Computed values

Q: What does LC-ωPBE-D3(BJ)/SMD//B3LYP-D4 give for the cleavage of the Ge–Ge bond in the Ge cluster model GeH2(GeH3)-GeH3 by aqueous OH⁻ (no further explicit waters, etchant at 1 mol/L, an alternative to the lowest path found, direct path with no adduct) (remark: this method missed its lab check; with so few waters the barrier may be far off; ωB97M-V's barriers for Ge and SiGe are far above those from measured etch rates)?
A: The ΔG‡ at 25 °C (maximum rise in G from the reactants or any prior minimum) is 89.5 kJ/mol.